Calculated properties

Q: What does GGA-PBEsol give for SbVCl4I4 (space group Pmmm) (remark: doubtful: it includes the strain energy of another functional's geometry)?
A: The formation energy per atom is -0.7 eV per atom.

Task: estimate the r²SCAN result for cubic perovskite BaGeO3.
Answer: formation energy per atom -2.4 eV per atom

Q: What does MACE-MPA-0 (machine-learned potential) give for ScTiPt2 (space group Amm2)?
A: The formation energy per atom is -1.0 eV per atom.

Task: estimate the WC result for α-TiO.
Answer: formation energy per atom -2.7 eV per atom
Measurements on TiO (C2/m) find a formation enthalpy of -519.61 kJ/mol (s-A (low-temperature), 298 K).

Q: What does GGA-PBEsol give for YAg2B2C (space group I4/mmm)?
A: The formation energy per atom is -0.1 eV per atom.

Task: estimate the RPBE result for Ta2NbSi6 (space group C222) (remark: doubtful: it includes the strain energy of another functional's geometry).
Answer: formation energy per atom -0.5 eV per atom

Q: What does WC give for MoW3S12 (space group P4mm) (remark: doubtful: it includes the strain energy of another functional's geometry)?
A: The formation energy per atom is -0.1 eV per atom.

Q: What does GGA-PBE give for Cd2SrAs2 (space group P-3m1) (remark: doubtful: it includes the strain energy of another functional's geometry)?
A: The formation energy per atom is -0.6 eV per atom.

Task: estimate the GGA-PBE result for Si3TiO8 (space group Cmmm).
Answer: formation energy per atom -2.0 eV per atom

Task: estimate the SevenNet-l3i5+D3(BJ) (machine-learned potential) result for Al3YO6 (space group R3).
Answer: formation energy per atom -3.2 eV per atom

Q: What does r²SCAN give for MoSTe (space group P63mc) (remark: doubtful: it includes the strain energy of another functional's geometry)?
A: The formation energy per atom is -0.6 eV per atom.

Task: estimate the revPBE result for Sn3SiO8 (space group Immm).
Answer: formation energy per atom -1.5 eV per atom

Q: What does MACE-MPA-0 (machine-learned potential) give for Bi2Fe2CuAu (space group P-4m2) (remark: doubtful: it relaxed to a cell whose proportions differ from the given one's by over 8%)?
A: The formation energy per atom is 0.3 eV per atom.

Q: What does GGA-PBEsol give for TaHfSi2 (space group Cmmm) (remark: doubtful: it includes the strain energy of another functional's geometry)?
A: The formation energy per atom is -0.4 eV per atom.

Q: What does vdW-DF-cx give for PtCoSTe (space group R3m) (remark: doubtful: it includes the strain energy of another functional's geometry)?
A: The formation energy per atom is 0.0 eV per atom.

Task: estimate the LAK result for Au2S3 (space group Fdd2) (remark: doubtful: it includes the strain energy of another functional's geometry).
Answer: formation energy per atom 0.0 eV per atom

Q: What does MACE-MPA-0 (machine-learned potential) give for Sn3S2Se (space group P-3m1)?
A: The formation energy per atom is -0.4 eV per atom.

Task: estimate the GGA-PBEsol result for SnTiSr2O6 (space group P4/mmm).
Answer: formation energy per atom -2.8 eV per atom

Q: What does GGA-PBEsol give for Ta2CGe (space group R-3m)?
A: The formation energy per atom is -0.4 eV per atom.

Q: What does PET-OMat-S (machine-learned potential) give for Zn5MgAs4 (space group P-42m)?
A: The formation energy per atom is -0.1 eV per atom.

Q: What does rev-vdW-DF2 give for GeBi2Sb2S7 (space group P3m1)?
A: The formation energy per atom is -0.4 eV per atom.

Q: What does GGA-PBE give for Cu2Ni4Ca2P5 (space group I4/mmm)?
A: The formation energy per atom is -0.7 eV per atom.

Task: estimate the SevenNet-0 (machine-learned potential) result for In2AuNi3 (space group I4mm).
Answer: formation energy per atom -0.1 eV per atom

Task: estimate the vdW-DF2 result for Ta2O5 (space group I4/mmm).
Answer: formation energy per atom -3.1 eV per atom
In the lab, Ta2O5 (phase not stated) shows a formation enthalpy of -488.8 kcal/mol (298 K, combustion calorimetry).

Q: What does GGA-PBEsol give for AlZnLa6C2 (space group P4/mmm)?
A: The formation energy per atom is -0.1 eV per atom.

Q: What does TPSS give for In6N3P2As (space group P3m1) (remark: doubtful: it includes the strain energy of another functional's geometry)?
A: The formation energy per atom is 0.1 eV per atom.

Task: estimate the revPBE result for SnSiO4 (space group C2) (remark: doubtful: it includes the strain energy of another functional's geometry).
Answer: formation energy per atom -1.9 eV per atom

Q: What does SCAN give for SnGeBi2Te5 (space group P1) (P1-type order, 44% pairs of dissimilar atoms) (remark: doubtful: it includes the strain energy of another functional's geometry)?
A: The formation energy per atom is -0.1 eV per atom.

Q: What does PW91 give for Ge8S3Se5 (space group C2/m)?
A: The formation energy per atom is -0.3 eV per atom.

Q: What does r²SCAN give for Ga4Sb3P (space group P-43m) (remark: doubtful: it includes the strain energy of another functional's geometry)?
A: The formation energy per atom is -0.3 eV per atom.

Task: estimate the GGA-PBE result for NaKP2O6 (space group R3).
Answer: formation energy per atom -1.9 eV per atom

Task: estimate the GGA-PBE result for HgPbSTe (space group R3m) (remark: doubtful: it includes the strain energy of another functional's geometry).
Answer: formation energy per atom -0.2 eV per atom